Relaxed structures from a DFT study of the reaction Ta-N-H* + Si2Cl6 → Ta-N-Si(SiCl3)Cl2* + HCl (next cycle's ligand exchange; following N-H* + TaCl5 → N-TaCl4* + HCl and then N-TaCl4* + NH3 → N-TaCl3(NH2)* + HCl and then N-TaCl3(NH2)* + NH3 → N-TaCl2(NH2)2* + HCl and then N-TaCl2(NH2)2* + NH3 → N-TaCl(NH2)3* + HCl and then N-TaCl(NH2)3* + NH3 → N-Ta(NH2)4* + HCl; the grafted Ta is bonded to one NH of the surface; SiCl3 = trichlorosilyl) on β-Si3N4(0001) with 6.0 NH2 and 6.0 NH per nm²

They can include metastable forms, forms that only their symmetry keeps from distorting, and reference structures, such as a clean host or a free molecule. Many lattices were held, and may come from another functional. Learned potentials proposed many of the starting structures, and made any amorphous part.

A slab (6 Cl, 52 H, 73 N, 47 Si and 1 Ta atoms), relaxed in r2SCAN+rVV10 with the first 60 atoms held:
179
Lattice="13.1581 0 0 -6.5791 11.3953 0 0 0 27.5" pbc="T T F"
H 10.907 0.976 6
H 6.859 1.361 6
H 1.971 1.461 6
H 4.328 4.775 6
H 0.28 5.159 6
H 8.55 5.26 6
H -2.251 8.573 6
H 6.859 8.958 6
H 1.971 9.058 6
H 4.546 1.866 6.36
H -0.657 2.727 6.36
H 9.268 3.005 6.359
H -2.033 5.664 6.36
H 5.922 6.525 6.36
H 2.69 6.803 6.359
H 4.546 9.463 6.36
H -0.657 10.323 6.36
H -3.89 10.602 6.359
N 8.772 0 7.197
Si 10.487 0.212 7.197
Si 7.731 1.378 7.197
Si 1.52 2.207 7.197
N -0.203 2.392 7.197
N 4.609 2.426 7.197
N 8.752 2.779 7.197
N 2.193 3.798 7.197
Si 3.908 4.011 7.197
Si 1.152 5.177 7.197
Si 8.099 6.006 7.197
N -1.97 6.225 7.197
N 6.376 6.19 7.197
N 2.173 6.577 7.197
N -4.386 7.597 7.197
Si -2.672 7.809 7.197
Si 7.731 8.975 7.197
Si 1.52 9.804 7.197
N -0.203 9.989 7.197
N 4.609 10.023 7.197
N -4.406 10.375 7.197
N 4.386 0 8.649
N 10.985 1.02 8.649
N 1.97 1.372 8.649
N 6.782 1.406 8.649
Si 5.059 1.591 8.649
Si -1.152 2.42 8.649
Si 9.251 3.586 8.649
N -2.193 3.798 8.649
N 4.406 4.818 8.649
N 0.203 5.205 8.649
N 8.549 5.171 8.649
Si -1.52 5.39 8.649
Si 5.427 6.218 8.649
Si 2.672 7.384 8.649
N 4.386 7.597 8.649
N -2.173 8.617 8.649
N 1.97 8.969 8.649
N 6.782 9.003 8.649
Si 5.059 9.188 8.649
Si -1.152 10.017 8.649
Si -3.908 11.183 8.649
N 8.771 -0.001 10.137
Si 10.493 0.202 10.104
Si 7.737 1.392 10.104
Si 1.506 2.208 10.102
N -0.219 2.392 10.094
N 4.619 2.413 10.096
N 8.76 2.792 10.096
N 2.192 3.799 10.129
Si 3.913 3.998 10.099
Si 1.157 5.187 10.102
Si 8.088 6.007 10.103
N -1.961 6.213 10.094
N 6.363 6.19 10.092
N 2.182 6.588 10.093
N -4.385 7.598 10.131
Si -2.665 7.798 10.103
Si 7.739 8.987 10.102
Si 1.504 9.806 10.097
N -0.22 9.99 10.094
N 4.614 10.009 10.095
N -4.4 10.39 10.096
N 4.413 4.802 11.549
Si 2.673 7.398 11.546
N 4.381 0.003 11.65
N 10.991 1.004 11.557
N 1.95 1.378 11.557
N 6.796 1.419 11.563
Si 5.074 1.588 11.559
Si -1.161 2.412 11.557
Si 9.25 3.603 11.558
N -2.19 3.801 11.646
N 0.215 5.227 11.558
N 8.535 5.175 11.556
Si -1.506 5.39 11.559
Si 5.424 6.203 11.554
N 4.389 7.593 11.649
N -2.169 8.602 11.557
N 1.948 8.968 11.553
N 6.794 9.016 11.554
Si 5.077 9.181 11.551
Si -1.171 10.009 11.551
Si -3.919 11.2 11.56
N -0.154 2.431 12.936
N 4.57 2.452 12.945
N 8.768 2.72 12.938
N 6.431 6.22 12.932
N -2.017 6.256 12.939
N 2.19 6.52 12.943
N -0.157 10.04 12.926
N 4.548 10.05 12.921
N -4.417 10.327 12.944
Si 10.485 0.236 13.027
Si 7.728 1.369 13.025
Si 1.54 2.212 13.022
Si 3.903 4.023 13.011
Si 1.14 5.153 13.021
Si 8.126 6.007 13.024
Si -2.684 7.829 13.024
Si 7.717 8.96 13.023
Si 1.533 9.829 12.996
N 8.777 0 13.196
N 2.199 3.802 13.163
N -4.389 7.602 13.181
H 3.003 6.367 13.548
H 4.137 1.824 13.624
H 9.517 2.682 13.632
H -0.493 3.105 13.625
H -2.434 5.625 13.627
H 6.083 6.881 13.626
H -3.663 10.288 13.632
H -0.51 10.71 13.609
H 4.271 9.424 13.67
H 1.71 7.875 14.111
N 10.939 1.113 14.436
N 2.111 1.396 14.43
N 4.337 4.955 14.399
N 0.159 5.1 14.433
N 8.695 5.181 14.425
N -2.235 8.729 14.429
N 1.893 8.862 14.404
N 6.697 8.913 14.429
N 6.745 1.322 14.454
H 11.919 1.358 14.505
H 6.077 2.079 14.545
H 5.329 5.123 14.528
H 1.794 0.451 14.598
H 8.377 4.231 14.561
H -0.522 5.837 14.561
H -1.247 8.879 14.586
H 6.177 9.765 14.608
H 10.636 0.632 15.279
H 7.325 1.271 15.287
H 2.089 1.95 15.277
H 3.938 4.611 15.27
H 0.669 4.924 15.291
H 8.595 5.714 15.281
H -2.691 8.418 15.278
H 7.179 8.641 15.28
H 3.708 6.889 15.6
H 4.69 8.191 15.685
H -0.026 10.754 15.932
N 3.984 7.666 16.212
Ta 2.077 9.131 16.308
N 0.565 10.327 16.642
N 3.481 10.427 16.861
Cl 6.435 5.726 17.181
H 4.383 10.141 17.242
H 3.236 11.336 17.235
N 1.437 7.659 17.442
Cl 3.406 5.131 17.547
H 1.898 6.772 17.632
Si 4.807 6.948 17.639
H 0.287 10.665 17.558
Cl 6.165 8.763 17.788
H 0.565 7.715 17.953
Si 4.234 7.369 19.891
Cl 3.704 9.321 20.219
Cl 2.705 6.258 20.668
Cl 5.906 6.949 20.985

A slab (6 Cl, 52 H, 73 N, 47 Si and 1 Ta atoms), relaxed in r2SCAN+rVV10 with the first 60 atoms held:
179
Lattice="13.1581 0 0 -6.5791 11.3953 0 0 0 27.5" pbc="T T F"
H 10.907 0.976 6
H 6.859 1.361 6
H 1.971 1.461 6
H 4.328 4.775 6
H 0.28 5.159 6
H 8.55 5.26 6
H -2.251 8.573 6
H 6.859 8.958 6
H 1.971 9.058 6
H 4.546 1.866 6.36
H -0.657 2.727 6.36
H 9.268 3.005 6.359
H -2.033 5.664 6.36
H 5.922 6.525 6.36
H 2.69 6.803 6.359
H 4.546 9.463 6.36
H -0.657 10.323 6.36
H -3.89 10.602 6.359
N 8.772 0 7.197
Si 10.487 0.212 7.197
Si 7.731 1.378 7.197
Si 1.52 2.207 7.197
N -0.203 2.392 7.197
N 4.609 2.426 7.197
N 8.752 2.779 7.197
N 2.193 3.798 7.197
Si 3.908 4.011 7.197
Si 1.152 5.177 7.197
Si 8.099 6.006 7.197
N -1.97 6.225 7.197
N 6.376 6.19 7.197
N 2.173 6.577 7.197
N -4.386 7.597 7.197
Si -2.672 7.809 7.197
Si 7.731 8.975 7.197
Si 1.52 9.804 7.197
N -0.203 9.989 7.197
N 4.609 10.023 7.197
N -4.406 10.375 7.197
N 4.386 0 8.649
N 10.985 1.02 8.649
N 1.97 1.372 8.649
N 6.782 1.406 8.649
Si 5.059 1.591 8.649
Si -1.152 2.42 8.649
Si 9.251 3.586 8.649
N -2.193 3.798 8.649
N 4.406 4.818 8.649
N 0.203 5.205 8.649
N 8.549 5.171 8.649
Si -1.52 5.39 8.649
Si 5.427 6.218 8.649
Si 2.672 7.384 8.649
N 4.386 7.597 8.649
N -2.173 8.617 8.649
N 1.97 8.969 8.649
N 6.782 9.003 8.649
Si 5.059 9.188 8.649
Si -1.152 10.017 8.649
Si -3.908 11.183 8.649
Si 10.492 0.2 10.102
Si 7.736 1.391 10.105
Si 1.508 2.209 10.103
N -0.219 2.392 10.095
N 4.62 2.416 10.098
N 8.759 2.791 10.095
N 2.19 3.801 10.119
Si 3.912 3.999 10.101
Si 1.156 5.187 10.101
Si 8.089 6.007 10.102
N -1.966 6.21 10.093
N 6.364 6.193 10.092
N 2.183 6.587 10.093
N -4.383 7.598 10.131
Si -2.664 7.798 10.102
Si 7.741 8.989 10.101
Si 1.502 9.806 10.094
N -0.221 9.99 10.095
N 4.615 10.008 10.097
N -4.397 10.391 10.097
N 2.191 11.393 10.135
N 4.409 4.81 11.548
Si 2.68 7.398 11.54
N 1.95 8.966 11.548
N 10.988 0.999 11.557
N 1.956 1.385 11.555
N 6.797 1.418 11.563
Si 5.075 1.595 11.566
Si -1.161 2.403 11.556
Si 9.245 3.598 11.558
N 0.21 5.24 11.555
N 8.532 5.173 11.556
Si -1.512 5.384 11.555
Si 5.425 6.203 11.554
N 4.392 7.595 11.647
N -2.161 8.598 11.558
N 6.799 9.014 11.555
Si 5.083 9.182 11.554
Si -1.172 10.012 11.554
Si -3.917 11.207 11.56
N 4.383 0.007 11.65
N 10.966 3.794 11.65
N -0.147 2.41 12.93
N 8.758 2.719 12.942
N -2.036 6.237 12.941
N 6.423 6.212 12.937
N -0.159 10.037 12.931
N 4.563 10.047 12.934
N -4.414 10.332 12.94
Si 10.487 0.228 13.027
Si 7.722 1.364 13.029
Si 1.554 2.217 13.028
N 4.584 2.467 12.953
Si 3.906 4.035 13.018
Si 1.139 5.152 13.016
Si 8.116 6.008 13.018
N 2.189 6.535 12.955
Si -2.682 7.824 13.021
Si 7.727 8.964 13.021
Si 1.53 9.833 12.984
N 2.202 3.814 13.117
N -4.385 7.598 13.176
N 2.2 11.392 13.187
H 3.017 6.341 13.536
H 4.146 1.847 13.64
H 9.514 2.675 13.628
H -2.545 5.614 13.576
H 6.072 6.867 13.636
H -3.682 10.329 13.65
H -0.495 10.721 13.611
H -0.529 3.01 13.657
H 4.312 9.42 13.692
H 1.825 7.816 13.972
N 10.927 1.119 14.435
N 6.741 1.268 14.448
N 2.132 1.448 14.445
N 4.293 4.967 14.424
N 8.693 5.177 14.421
N -2.223 8.718 14.427
N 1.903 8.821 14.364
N 6.732 8.884 14.431
N 0.212 5.167 14.461
H -0.757 5.444 14.467
H 11.916 1.288 14.572
H 6.064 2.002 14.609
H 8.373 4.226 14.55
H 5.281 5.082 14.613
H -1.231 8.874 14.553
H 6.141 9.679 14.635
H 1.806 0.522 14.677
H 0.504 4.525 15.198
H 10.516 0.709 15.268
H 7.267 1.062 15.289
H 2.183 2.059 15.264
H 3.8 4.596 15.251
H 8.593 5.708 15.278
H -2.652 8.389 15.284
H 7.231 8.606 15.267
H 3.927 6.856 15.711
H 0.708 6.508 15.787
Ta 2.206 8.785 16.226
H -0.062 10.167 16.294
N 3.899 7.617 16.407
N 1.154 6.858 16.661
N 3.346 10.341 16.735
Cl 2.314 3.967 16.829
H 4.354 10.292 16.838
H 1.706 6.018 16.946
N 0.6 9.734 16.932
H 2.986 11.145 17.232
Cl 6.224 5.75 17.284
H 0.405 6.972 17.338
Si 5.031 7.379 17.627
Cl 6.305 8.995 17.88
H 0.314 9.932 17.882
Cl 2.242 8.353 19.442
Si 3.948 7.174 19.687
Cl 3.345 5.297 20.115
Cl 4.978 7.945 21.262

A slab (52 H, 73 N, 45 Si and 1 Ta atoms), relaxed in r2SCAN+rVV10 with the first 60 atoms held:
171
Lattice="13.1581 0 0 -6.5791 11.3953 0 0 0 27.5" pbc="T T F"
H 10.907 0.976 6
H 6.859 1.361 6
H 1.971 1.461 6
H 4.328 4.775 6
H 0.28 5.159 6
H 8.55 5.26 6
H -2.251 8.573 6
H 6.859 8.958 6
H 1.971 9.058 6
H 4.546 1.866 6.36
H -0.657 2.727 6.36
H 9.268 3.005 6.359
H -2.033 5.664 6.36
H 5.922 6.525 6.36
H 2.69 6.803 6.359
H 4.546 9.463 6.36
H -0.657 10.323 6.36
H -3.89 10.602 6.359
N 8.772 0 7.197
Si 10.487 0.212 7.197
Si 7.731 1.378 7.197
Si 1.52 2.207 7.197
N -0.203 2.392 7.197
N 4.609 2.426 7.197
N 8.752 2.779 7.197
N 2.193 3.798 7.197
Si 3.908 4.011 7.197
Si 1.152 5.177 7.197
Si 8.099 6.006 7.197
N -1.97 6.225 7.197
N 6.376 6.19 7.197
N 2.173 6.577 7.197
N -4.386 7.597 7.197
Si -2.672 7.809 7.197
Si 7.731 8.975 7.197
Si 1.52 9.804 7.197
N -0.203 9.989 7.197
N 4.609 10.023 7.197
N -4.406 10.375 7.197
N 4.386 0 8.649
N 10.985 1.02 8.649
N 1.97 1.372 8.649
N 6.782 1.406 8.649
Si 5.059 1.591 8.649
Si -1.152 2.42 8.649
Si 9.251 3.586 8.649
N -2.193 3.798 8.649
N 4.406 4.818 8.649
N 0.203 5.205 8.649
N 8.549 5.171 8.649
Si -1.52 5.39 8.649
Si 5.427 6.218 8.649
Si 2.672 7.384 8.649
N 4.386 7.597 8.649
N -2.173 8.617 8.649
N 1.97 8.969 8.649
N 6.782 9.003 8.649
Si 5.059 9.188 8.649
Si -1.152 10.017 8.649
Si -3.908 11.183 8.649
Si 10.493 0.201 10.103
Si 7.738 1.391 10.103
Si 1.505 2.208 10.102
N -0.22 2.391 10.095
N 4.618 2.414 10.095
N 8.76 2.792 10.094
N 2.192 3.798 10.131
Si 3.914 3.998 10.101
Si 1.158 5.188 10.102
Si 8.086 6.006 10.102
N -1.962 6.212 10.094
N 6.361 6.191 10.094
N 2.183 6.589 10.095
N -4.386 7.597 10.133
Si -2.665 7.797 10.101
Si 7.739 8.988 10.102
Si 1.506 9.805 10.099
N -0.219 9.988 10.092
N 4.617 10.01 10.096
N -4.4 10.391 10.096
N 2.193 11.394 10.13
Si -1.168 10.01 11.549
N 4.385 0.005 11.645
N 10.989 1.001 11.556
N 1.951 1.378 11.557
N 6.798 1.421 11.557
Si 5.081 1.591 11.559
Si -1.164 2.406 11.558
Si 9.245 3.598 11.559
N 10.964 3.796 11.647
N 4.41 4.804 11.554
N 0.215 5.222 11.557
N 8.533 5.174 11.555
Si -1.507 5.382 11.554
Si 5.419 6.205 11.554
Si 2.671 7.4 11.553
N -2.168 8.601 11.554
N 1.949 8.97 11.553
N 6.796 9.016 11.556
Si 5.076 9.185 11.556
Si -3.912 11.203 11.556
N 4.388 7.597 11.652
N -0.156 2.424 12.937
N 4.569 2.459 12.939
N 8.748 2.727 12.941
N -2.022 6.247 12.934
N 6.426 6.219 12.934
N 2.186 6.519 12.942
N -0.163 10.03 12.928
N 4.563 10.055 12.934
N -4.4 10.323 12.939
Si 10.478 0.237 13.028
Si 7.72 1.365 13.031
Si 1.537 2.212 13.02
Si 3.9 4.026 13.016
Si 1.141 5.158 13.019
Si 8.12 6.005 13.018
Si -2.681 7.822 13.015
Si 7.728 8.962 13.016
Si 1.528 9.823 13.003
N 8.773 -0.001 13.174
N 2.195 3.802 13.18
N -4.385 7.598 13.184
H 4.164 1.826 13.629
H 9.505 2.674 13.627
H -0.503 3.087 13.631
H -2.444 5.614 13.615
H 2.969 6.421 13.593
H 6.088 6.898 13.615
H -3.643 10.282 13.623
H -0.499 10.723 13.6
H 4.258 9.434 13.678
H 1.711 7.924 14.253
N 10.897 1.129 14.434
N 6.732 1.275 14.43
N 2.102 1.381 14.427
N 4.336 4.947 14.416
N 0.144 5.108 14.428
N 8.68 5.176 14.425
N -2.211 8.713 14.425
N 1.913 8.919 14.434
N 6.729 8.893 14.43
H -0.532 5.854 14.527
H -1.213 8.863 14.515
H 1.786 0.428 14.553
H 11.876 1.333 14.583
H 6.07 2.004 14.643
H 8.383 4.22 14.563
H 5.321 5.132 14.555
H 6.104 9.669 14.607
H 7.113 0.812 15.248
H 10.446 0.772 15.275
H 2.014 1.914 15.282
H 3.891 4.645 15.273
H 0.663 4.982 15.289
H 8.633 5.711 15.283
H -2.596 8.336 15.283
H 7.242 8.654 15.27
H 4.605 8.17 15.682
H -0.375 10.165 16.084
Ta 2.225 9.334 16.316
N 4.15 8.702 16.417
N 0.443 10.269 16.674
N 2.977 11.081 17.031
H 4.809 8.816 17.178
H 3.932 11.173 17.349
H 8.992 0.448 17.381
N 1.677 7.808 17.472
H 0.178 10.811 17.488
H 2.326 7.119 17.823
H 0.785 7.755 17.942

A slab (5 Cl, 51 H, 73 N, 47 Si and 1 Ta atoms), relaxed in r2SCAN+rVV10 with the first 60 atoms held:
177
Lattice="13.1581 0 0 -6.5791 11.3953 0 0 0 27.5" pbc="T T F"
H 10.907 0.976 6
H 6.859 1.361 6
H 1.971 1.461 6
H 4.328 4.775 6
H 0.28 5.159 6
H 8.55 5.26 6
H -2.251 8.573 6
H 6.859 8.958 6
H 1.971 9.058 6
H 4.546 1.866 6.36
H -0.657 2.727 6.36
H 9.268 3.005 6.359
H -2.033 5.664 6.36
H 5.922 6.525 6.36
H 2.69 6.803 6.359
H 4.546 9.463 6.36
H -0.657 10.323 6.36
H -3.89 10.602 6.359
N 8.772 0 7.197
Si 10.487 0.212 7.197
Si 7.731 1.378 7.197
Si 1.52 2.207 7.197
N -0.203 2.392 7.197
N 4.609 2.426 7.197
N 8.752 2.779 7.197
N 2.193 3.798 7.197
Si 3.908 4.011 7.197
Si 1.152 5.177 7.197
Si 8.099 6.006 7.197
N -1.97 6.225 7.197
N 6.376 6.19 7.197
N 2.173 6.577 7.197
N -4.386 7.597 7.197
Si -2.672 7.809 7.197
Si 7.731 8.975 7.197
Si 1.52 9.804 7.197
N -0.203 9.989 7.197
N 4.609 10.023 7.197
N -4.406 10.375 7.197
N 4.386 0 8.649
N 10.985 1.02 8.649
N 1.97 1.372 8.649
N 6.782 1.406 8.649
Si 5.059 1.591 8.649
Si -1.152 2.42 8.649
Si 9.251 3.586 8.649
N -2.193 3.798 8.649
N 4.406 4.818 8.649
N 0.203 5.205 8.649
N 8.549 5.171 8.649
Si -1.52 5.39 8.649
Si 5.427 6.218 8.649
Si 2.672 7.384 8.649
N 4.386 7.597 8.649
N -2.173 8.617 8.649
N 1.97 8.969 8.649
N 6.782 9.003 8.649
Si 5.059 9.188 8.649
Si -1.152 10.017 8.649
Si -3.908 11.183 8.649
Si 10.492 0.202 10.103
Si 7.738 1.391 10.103
Si 1.505 2.208 10.103
N -0.219 2.392 10.095
N 4.619 2.415 10.095
N 8.761 2.792 10.094
N 2.192 3.799 10.131
Si 3.914 3.998 10.102
Si 1.158 5.188 10.102
Si 8.087 6.006 10.102
N -1.962 6.212 10.094
N 6.361 6.19 10.094
N 2.184 6.589 10.094
N -4.385 7.597 10.13
Si -2.665 7.797 10.101
Si 7.74 8.987 10.1
Si 1.505 9.805 10.098
N -0.219 9.989 10.092
N 4.615 10.01 10.095
N -4.4 10.391 10.095
N 2.192 11.394 10.131
Si -1.17 10.01 11.549
N 4.384 0.006 11.644
N 10.989 1.003 11.557
N 1.951 1.379 11.557
N 6.798 1.421 11.557
Si 5.08 1.591 11.559
Si -1.162 2.408 11.558
Si 9.246 3.599 11.559
N -2.193 3.798 11.646
N 4.41 4.803 11.555
N 0.215 5.224 11.557
N 8.533 5.174 11.555
Si -1.507 5.385 11.556
Si 5.421 6.204 11.557
Si 2.673 7.398 11.551
N -2.17 8.602 11.554
N 1.949 8.968 11.553
N 6.795 9.016 11.552
Si 5.077 9.184 11.553
Si -3.913 11.203 11.556
N 4.39 7.596 11.654
N -0.155 2.424 12.938
N 4.573 2.457 12.942
N 8.752 2.725 12.941
N 6.428 6.215 12.937
N -2.021 6.252 12.934
N 2.188 6.519 12.945
N -0.163 10.034 12.927
N 4.561 10.056 12.929
N -4.405 10.324 12.937
Si 10.479 0.238 13.028
Si 7.721 1.366 13.028
Si 1.538 2.21 13.023
Si 3.902 4.024 13.02
Si 1.141 5.155 13.02
Si 8.123 6.004 13.021
Si -2.684 7.825 13.016
Si 7.725 8.962 13.012
Si 1.527 9.826 12.998
N 2.197 3.801 13.178
N -4.388 7.599 13.178
N 2.194 11.394 13.178
H 4.166 1.824 13.632
H 9.504 2.679 13.632
H -0.502 3.089 13.631
H -2.441 5.621 13.619
H 2.984 6.395 13.579
H 6.087 6.882 13.628
H -3.653 10.288 13.627
H -0.5 10.726 13.599
H 4.265 9.431 13.671
H 1.737 7.896 14.174
N 10.908 1.121 14.439
N 6.729 1.273 14.431
N 2.105 1.383 14.429
N 4.33 4.952 14.416
N 0.145 5.107 14.427
N 8.695 5.179 14.424
N -2.219 8.718 14.425
N 1.904 8.893 14.418
N 6.722 8.908 14.426
H -0.531 5.852 14.535
H -1.221 8.852 14.534
H 1.787 0.435 14.577
H 11.887 1.335 14.571
H 6.083 2.023 14.632
H 8.385 4.227 14.567
H 5.31 5.144 14.578
H 6.167 9.736 14.611
H 10.498 0.722 15.281
H 7.177 0.906 15.262
H 2.049 1.925 15.282
H 3.87 4.671 15.273
H 0.653 4.958 15.291
H 8.628 5.718 15.277
H -2.63 8.363 15.28
H 7.253 8.662 15.254
H 4.442 8.027 15.457
H -0.315 10.245 16.065
Ta 2.173 9.186 16.316
N 4.074 8.265 16.379
N 0.484 10.207 16.69
N 3.12 10.826 17.015
Cl 6.508 6.469 17.079
H 4.076 10.827 17.349
H 9.21 0.246 17.359
N 1.57 7.659 17.439
H 0.247 10.701 17.542
Si 5.231 8.028 17.559
H 2.137 6.852 17.658
Cl 6.459 9.681 17.875
H 0.714 7.654 17.975
Cl 3.493 5.68 19.66
Si 4.477 7.482 19.7
Cl 3.265 8.885 20.544
Cl 6.114 7.254 20.896
